First-principles data

La3Cu2BiO8 (space group P4mm) by r2SCAN+rVV10 -> spin polarization near the Fermi level -0.89 %, max. atomic spin moment ms 0.035 μB
Sn2TeSe (space group P4/mmm) by r2SCAN -> highest Γ-point phonon frequency of the simulation cell 91.64 cm-1
Mg2AgGeTe4 (space group I-42m), Si substituting for Ge, 1 in 5 by r2SCAN+SOC -> N(E) within ~0.4 eV of EF 0.246 states/eV per atom
Sr2UCu2S5 (space group C2/m), (010) surface, 3.9 Å film by PBEsol -> ionization potential (IP) 3.56 eV